harmonic transition-state theory on optB88-vdW//rev-vdW-DF2 gives the surface reaction AlF3_ads → AlF2_ads + F_ads on RuAl(110), Al/Ru termination (remark: the same calculation in rev-vdW-DF2 missed its lab check on barriers) a 200 °C forward rate constant, log10(k/s⁻¹) of 6.9, a 300 °C forward rate constant, log10(k/s⁻¹) of 8.0, a 400 °C forward rate constant, log10(k/s⁻¹) of 8.8, a log10(k_rev/s⁻¹) at 300 °C, per site at unit coverages of 11.1 and a log₁₀ of the surface reaction probability per collision from the gas phase at 300 °C of 0.0.
PBEsol on HSE06 geometries predicts that a complex of a magnesium atom occupying an aluminum lattice site and a carbon atom occupying an aluminum lattice site in α-alumina (charge +3, spin 3/2, about C1 symmetry, nucleus: O with 3 Al at 1.87 to 2.01 Å, 2.75 Å from the atom with the most spin) (remark: the ground state is unsure) has a ¹⁷O Fermi contact term of -9.64 MHz, an A_dip(¹⁷O) (A∥ = A_iso + 2A_dip) of -27.1 MHz, a ¹⁷O CQ of -6.98 MHz and a net unpaired spin inside the atomic Voronoi polyhedron of 0.560 electrons.
HSE predicts that a complex of a tungsten atom occupying a hafnium lattice site and a lutetium atom occupying a hafnium lattice site in baddeleyite-type hafnium oxide (charge -1, spin 1, about C1 symmetry, nucleus: O with 1 W at 1.99 Å, 1 Hf at 2.03 Å and 1 Lu at 2.27 Å, 1.99 Å from the atom with the most spin) has a ¹⁷O Fermi contact term of 0.15 MHz, an A_dip(¹⁷O) (A∥ = A_iso + 2A_dip) of -2.67 MHz, a ¹⁷O CQ of -2.76 MHz, a quadrupolar asymmetry parameter ηQ of 0.49, a net unpaired spin inside the atomic Voronoi polyhedron of 0.064 electrons and a Np↑ − Np↓ in the atom's PAW sphere of 0.017 electrons.
HSE predicts that Pt2W (space group Immm, #71) (remark: not checked against measurements) has a (ρ₀λ)_a, constant mean free path of 5.38 ×10⁻¹⁶ Ω m², a ρ₀λ product along b (constant mean free path approximation) of 10.7 ×10⁻¹⁶ Ω m², a ρ₀λ product along c (constant mean free path approximation) of 24.4 ×10⁻¹⁶ Ω m² and a direction-averaged ρ₀λ product (constant mean free path approximation) of 9.37 ×10⁻¹⁶ Ω m².
binary-encounter-Bethe (BEB) theory on G0W0 levels//ωB97X-D3(BJ) gives gaseous [LiBr]2 (name: lithium bromide dimer) (remark: this method missed its lab check) a peak value of the total electron ionisation cross-section Q_ion of 12.7 Å².
RPBE//rev-vdW-DF2 predicts that the reaction Ru(C2H5)Cp(CO)2* → Ru(C2H5)(CO)2* + (Cp)* on Ru(10-15) precovered with 8.9 CO per nm² (1.69 nm² cell) (remark: the barrier may be far too high, as the path may not begin at the reactant's lowest pose; DFT didn't follow the whole path; it binds differently on the clean surface; the clean surface's value is doubtful) has a change in transition-state energy from the clean surface, with both energies relative to the gas of 4.42 eV.
r²SCAN gives the oxygen vacancy near the interface between amorphous Al2O3 and ZnO(11-20) (0.8 Å into the amorphous Al2O3 from interface 2, at a site bonded to 2 Al + 1 Zn, Fermi level at the VBM of ZnO, against O2 molecules) (remark: one site in one model; not converged with the cell's size; not checked against measurements) a formation energy of the +1 charge state of 4.64 eV and a formation energy of the 0 charge state of 6.01 eV.
r2SCAN ΔSCF predicts that an O atom (neighbours Ga at 1.83 Å (which has 4 O), Zn at 1.95 Å (4 O), In at 2.08 Å (6 O); 1.52 Å from the defect) at an O vacancy (charge +2; the missing O was bonded to 2 In and 1 Ga; nearest metals Ga at 2.2 Å, In at 2.3 Å, In at 2.4 Å, Zn at 3.0 Å and In at 3.0 Å) in amorphous In-Ga-Zn oxide (In:Ga:Zn = 4:1:1) (remark: not checked against measurements; a learned potential made the glass; includes a lasting rearrangement of the glass; without the cell's charged background, about 0.2 eV higher per unit of positive charge) has an O 1s binding energy relative to the average for oxygen in the defect-free film of 0.48 eV.
RPBE//rev-vdW-DF2 predicts that the reaction CHCCCHCHO* + O* → CHCCCHCO* + OH* on Rh(100) has an activation barrier from reactants adsorbed at infinite separation of 1.28 eV.
RPBE//rev-vdW-DF2 predicts that Al(N(CH3)2)Br2 adsorbed on Al-terminated D023-ZrAl3(110) (remark: the same calculation in rev-vdW-DF2 missed its lab check on binding energies) has a harmonic ΔG_ads at 200 °C, 10 Pa of -0.07 eV, a harmonic ΔG_ads at 300 °C, 10 Pa of 0.22 eV and a harmonic ΔG_ads at 400 °C, 10 Pa of 0.51 eV.
HSE gives a rhenium atom occupying a titanium lattice site in tetragonal strontium titanate (space group I4/mcm, #140) (total magnetic moment 0 μB for q = +3 and 1 μB for q = +2) (remark: depends on the cell's size; may include a distortion of the host itself) a triple donor level (2+/3+) above Ev of 2.09 eV and a triple donor level (2+/3+) below Ec of 1.27 eV.
rev-vdW-DF2 gives the Rh_Mo defect 2.5 Å below the Mo(111) surface (remark: this method missed its lab check on pure metals) a ΔE_sub (Rh from Rh(s), Mo to Mo(s)) of 0.62 eV and a segregation energy ΔE_seg referenced to a like site 5.2 Å beneath the surface (negative values favour this site) of 0.01 eV.
RPBE + defect scattering theory predicts that a complex of a hafnium monovacancy and an interstitial nitrogen atom in hafnium disilicide (space group Cmcm, #63) (remark: not checked against measurements) has an average residual resistivity per at.% over crystal directions, dilute limit of 72.8 μΩ cm per at.%.
r²SCAN gives a Zn atom (bonded to 4 O; 3.96 Å from the defect) at an O vacancy holding one H (charge -1; as H on metal; the missing O was bonded to 1 Ga and 3 Zn; nearest metals Ga at 1.7 Å, Zn at 1.9 Å, Zn at 2.1 Å, Zn at 2.3 Å and Ga at 3.5 Å) in amorphous Ga-Zn oxide (Ga:Zn = 1:2) (remark: such values missed their lab check; a learned potential made the glass; metals trap two of the electrons, and in HSE06 such forms are almost never as stable as charge +1) a ⁶⁷Zn quadrupolar coupling constant C_Q of 15.2 MHz and a ηQ of 0.56.
HSE gives Si on In's site in InAlP2 (space group P-4m2) (with the pure elements as reservoirs) (remark: not checked against measurements) a ΔHf (EF = E_VBM + Eg/2) of 0.56 eV, a favored charge state for the Fermi level at the gap center of 1 e, a formation energy at the VBM for charge state +1 of -0.57 eV and a formation energy at the VBM for charge state 0 of 1.60 eV.
HISS gives a nitrogen atom occupying an oxygen lattice site in bixbyite indium oxide (space group Ia-3, #206) (total magnetic moment 0 μB for q = +1 and 1 μB for q = 0) (remark: one charge is never the lowest (negative U); a lower electronic state was found; one vibration describes it poorly; from an extrapolated curve; such values missed their lab check) a SHR in charge state 0, from the geometry of charge state +1 of 110.
GGA-PBEsol predicts that the band of the C-O stretch of CO bonded to Ru (the lower in wavenumber of 2 such; one mode per cell) at the reacting site after the step O-H* + RuCpEt(CO)2 → O-Ru(C5H5)(CO)2* + C2H6 on alpha-cristobalite SiO2 (101) surface carrying 4.9 × 10¹⁴ single silanols/cm² (slab model with a cell area of 1.6 nm²) (remark: the product may have lower forms) has a ⟨d⟩ of the stretching bonds of 1.160 angstrom.
r2SCAN on r2SCAN+rVV10 geometries predicts that reacted AlH3(NMe3) (split into C3H11AlN (on Ir and O) and H (on Ir)) on Ir(111)-(2×2) with 0.25 ML of O in fcc sites (surface concentration Γ = 0.98 nm⁻²) (remark: other products may be lower) has a work function Φ of the adsorbate/substrate system of 3.46 eV.
HISS predicts that an O dangling bond (backed by one Hf) with added H near the interface of amorphous HfO2 on monolayer MoS2 (2.0 Å into the amorphous HfO2 from interface 1) (remark: one site in one model; a lower structure may be missing; not checked against measurements) has a passivation reaction energy (negative = exothermic) with H2 molecules as the reservoir, EF at mid-gap of monolayer MoS2 of -3.00 eV.
rev-vdW-DF2 predicts that an Al/Cu-terminated θ-CuAl2(101) slab with adsorbed CN (periodic surface cell of 1.41 square nanometres) (remark: the surface itself rearranges; at best metastable in rev-vdW-DF2; may be far too high, as forms that rebuild the surface were set aside) has a work function for an areal density of 7.8 adsorbates per nm² of 5.88 eV, a q_Bader per adsorbate (average, 7.8 nm⁻²) of -0.97 e, a work function for an areal density of 8.5 adsorbates per nm² of 6.00 eV and a q_Bader per adsorbate (average, 8.5 nm⁻²) of -0.97 e.
ωB97M-V//ωB97X-D3(BJ) predicts that the reactant complex of the gas-phase protolysis WH(CH3O)Cp2 + CH3OH → W(CH3O)2Cp2 + H2 (multiplicity = 1) (remark: not checked against measurements) has a H_rel (298 K, separated reactants as zero) of -46.3 kJ/mol.
r2SCAN molecular dynamics predicts that the recoil ejection of SiBr from the surface of β-Si3N4(0001) with 6.0 NH2 and 6.0 NH per nm², then modified (NH2 replaced by Br: 0.7 per nm²) (kick along the outward normal to the group SiBr as a whole, which has 3 Si-N bonds to the surface and whose Si lies 2.30 Å below the highest atom, 1.50 nm² cell at 0 K, one trajectory after a recoil of 64.16 eV) has a θ_exit (from the surface normal, as the Si comes clear) of 44 deg, a kinetic energy of Si parallel to the surface at the moment of escape of 0.84 eV, a kinetic energy Ek of the slab as the silicon atom comes free of the surface of 2.52 eV and a Δr_max of the slab atoms as the ejected Si comes clear of 2.06 angstrom.
LAK on r2SCAN geometries gives an O atom (bonded to 3 Ga; 2.70 Å from the defect) at an O vacancy (charge 0; the missing O was bonded to 3 Ga; nearest metals Ga at 1.4 Å, Ga at 1.7 Å, Ga at 2.3 Å, Ga at 3.3 Å and Ga at 3.4 Å) in Ga2O3 in the amorphous state (remark: such values missed their lab check; a learned potential made the glass; includes a lasting rearrangement of the glass) an electric quadrupole coupling constant C_Q of the O-17 nucleus of 6.24 MHz.
DD-r2SCAN gives Si on Al's site next to a vacancy of Al in wurtzite AlN (space group P63mc) (net spin 1 μB at charge -1 and 0 μB at charge -2, in a metastable form at charge -1) (remark: such barriers missed their lab check, and real ones can be far lower) a classical e⁻ capture barrier (CCD curve crossing, q_initial = -1) of 2.23 eV, a Marcus barrier for conduction-band electron capture by the -1 charge state of 2.28 eV and a Marcus hole-capture barrier, q = -2 of 1.30 eV.
TASK on r2SCAN geometries predicts that S-doped 3C-SiC (F-43m) with 6.25% of the Si sites substituted (3.0×10²¹ cm⁻³) (neutral dopants in a periodic supercell, lattice constants fixed at the undoped r2SCAN values, 3m site symmetry, without SOC) (remark: not checked against measurements; another form is close in energy, and other methods may prefer it) has a calculated HOMO–LUMO gap of the doped supercell over the sampled k-points of 0.605 eV.
HSE gives vanadium at a substitutional site in cubic diamond (carbon) (charge 0, spin 1/2, about D2d symmetry, nucleus: C with 4 C at 1.54 to 1.56 Å, 2.96 Å from the atom with the most spin, mean of 8 alike) a ¹³C hyperfine tensor eigenvalue with the smallest absolute value of -0.62 MHz, a ¹³C hyperfine tensor eigenvalue with the second-largest absolute value of -0.83 MHz, a largest-magnitude principal value of the ¹³C hyperfine tensor of 1.73 MHz and a part of the ¹³C hyperfine constant a_iso due to core-electron spin polarization of 0.12 MHz.
HISS predicts that one F atom replacing one O atom in amorphous In-Ga oxide (In:Ga atomic ratio 3:1) (O site, first-shell In at 2.15, 2.16, 2.17 and 2.21 Å in the undefected cell) (remark: a learned potential made the glass; not checked against measurements; one site in one model) has a Fermi level, counted upwards from the conduction band minimum, at which the ion takes two electrons and parts into a neutral O vacancy and a distant ion (charge +1) of 0.66 eV.
PBEsol on HSE06 geometries predicts that a complex of a tantalum atom occupying a zirconium lattice site and an aluminum atom occupying a zirconium lattice site in monoclinic zirconia (space group P21/c, #14) (charge +1, spin 1/2, about C1 symmetry, nucleus: O with 1 Al at 2.07 Å and 2 Zr at 2.31 to 2.36 Å, with the most spin) (remark: a lower, rearranged state exists) has a ¹⁷O Fermi contact term of -25.2 MHz, an A_dip(¹⁷O) (A∥ = A_iso + 2A_dip) of -91.1 MHz, a ¹⁷O CQ of -9.22 MHz and a net unpaired spin inside the atomic Voronoi polyhedron of 0.632 electrons.
r2SCAN-D4//ωB97X-D3(BJ) gives the gas-phase ion-pair formation e⁻ + NbF4(NEtMe) → NbF3(NEtMe)⁺ + F⁻ + e⁻ (remark: not checked against measurements) a thermochemical threshold at 0 K of 8.81 eV.
r2SCAN+rVV10 predicts that an N atom (in C4H13N2Si; bonded to 2 C and Si) of the adsorbed product of the step O-H* + SiH(NMe2)3 → O-SiH(NMe2)2* + HNMe2 on hydroxylated anatase TiO2(001), with 4.7 terminal OH per nm² (coverage 0.78 per nm²) (remark: the real surface's full reconstruction is left out; the product may have lower forms) has a d_N-C of 1.45 angstrom, a d_N-Si of 1.70 angstrom and a vertical position with respect to the top non-H surface atom prior to adsorption of 2.7 angstrom.
HSE gives Ni replacing one P atom in isolated phosphorene (remark: a hybrid suits the metal reservoir poorly; not checked against measurements) a formation energy when neutral (from fcc Ni and black P) of 1.04 eV and a neutral formation energy with μ_P from the monolayer itself and the rest from the elements of 1.05 eV.
r2SCAN+rVV10 predicts that the NiAl(110)-supported Bi_2 cluster (bare support) (lowest-energy flat-lying configuration) has a d_min(Bi-Bi) in the cluster of 3.59 angstrom, a minimum distance to surface Ni atoms of 2.64 angstrom, a Bader charge transfer from the cluster to the support (positive when the cluster loses electrons) of -0.24 e, a cluster-projected net spin moment, Hirshfeld scheme of 0.0 Bohr magnetons and an adhesion energy of the cluster to the support, without cluster relaxation energy (positive = attractive) of 5.99 eV.